| compound | space group | system | theory | remark | result | measured |
|---|---|---|---|---|---|---|
| Y2FrF7 | Cmmm | - | HSE06 | - | theoretical largest energy gap near the Fermi level 8.470 eV; theoretical ε(lowest unoccupied) − ε(highest occupied) 8.470 eV | - |
| ordered Sc0.4In0.4Ga0.2N | R-3m | In_Sc (q = 0), 30-atom cell | MN12-SX | - | theoretical largest energy gap near the Fermi level 2.280 eV; theoretical ε(lowest unoccupied) − ε(highest occupied) 2.280 eV | - |
| RbNiBr3 | P63/mmc | neutral F interstitial, 30-atom cell | r²SCAN+rVV10 | not the ground state | theoretical largest energy gap near the Fermi level 1.224 eV; theoretical ε(lowest unoccupied) − ε(highest occupied) 0.000 eV | - |
| CsGdCdSe3 | Cmcm | neutral Cd vacancy, 36-atom cell | DD-r²SCANH | - | theoretical largest energy gap near the Fermi level 2.533 eV; net spin magnetic moment per cell 40 Bohr magnetons; highest spin moment of any atom 6.823 Bohr magnetons | undoped CsGdCdSe3 (Cmcm): band gap = 2.54 eV (single crystal, (001) face) |
| Zn2MgS2Se | P3m1 | V_Mg (q = 0) (next to 4 S), 48-atom cell | DD-r²SCANH | - | theoretical largest energy gap near the Fermi level 2.666 eV; theoretical ε(lowest unoccupied) − ε(highest occupied) 0.445 eV; highest spin moment of any atom 0.304 Bohr magnetons | - |
| La2H2Cl3I | P3m1 | La_i (q = 0), 32-atom cell | HSE06+D3(BJ) | doubtful: the cells may differ in a second way, such as a distortion that only some of them made, so their differences needn't come from the stated change | theoretical largest energy gap near the Fermi level 3.483 eV | - |
| PbBi2CdO6 | R3 | H_O (site 1 of 2), 1 in 24 | WC | doubtful: the cells may differ in a second way, such as a distortion that only some of them made, so their differences needn't come from the stated change | theoretical largest energy gap near the Fermi level 0.796 eV; theoretical ε(lowest unoccupied) − ε(highest occupied) 0.163 eV | - |
| ordered Mg0.25Cd0.5Zn0.25O | Cm | La_Mg (site 1 of 2), 1 in 4 | HSE06 | - | theoretical largest energy gap near the Fermi level 1.782 eV; theoretical ε(lowest unoccupied) − ε(highest occupied) 0.000 eV | - |